First-principles data

At the r2SCAN level, Zr6In2C [Fm-3m] shows a magnetic moment of 0.3 μB/atom. At the r2SCAN+U+rVV10 level, NaCo2O4 [P21/m] shows a density of 4.58 g/cm³ and an energy above competing phases of 1 meV/atom. According to G0W0@r2SCAN, Mg3W2Mo2N8H2 [P-3m1] has a calculated band gap by G0W0 of 1.21 eV. According to r2SCAN, the V_S^{0} defect in NaCa3SiS3 [I-43m] (S-rich conditions) has a formation energy of 5.0 eV.